Computed values

Within PBEsol against the same mixture relaxed again, Co₃O₂(BO₃) ludwigite (compare: mixture) is found to have an energy above the competing phase assemblage at the GGA-PBEsol level of 71 meV/atom. MgHfPd (P4/nmm) (compare: mixture) was studied in PBEsol against the same mixture relaxed again, where its energy above the competing phase assemblage at the GGA-PBEsol level equals -14 meV/atom. cubic GaNb₄Se₈ (F4̄3m, No. 216) (compare: mixture) was studied in PBEsol against the same mixture relaxed again, where its energy above the competing phase assemblage at the GGA-PBEsol level equals 20 meV/atom.